Computed values

Task: estimate the HSE06+D3 result for DyBiTe3 (R3m).
Answer: cell volume per atom 32 Å³ per atom

Task: estimate the r²SCAN result for As2Te2S (R-3m).
Answer: modulus of rigidity (G) 17 GPa and Young's modulus 42 GPa

Task: estimate the a search for hops corrected in HSE06 (with a learned potential, which alone relaxed some or all structures) result for K2Ga4O7 (P-31m).
Answer: HSE06 migration barrier of interstitial Cu along the lowest-energy path 0.351 eV

Task: estimate the r2SCAN+rVV10 result for ordered CdGeAs1.5P0.5 (C2).
Answer: cell volume per atom 24 Å³ per atom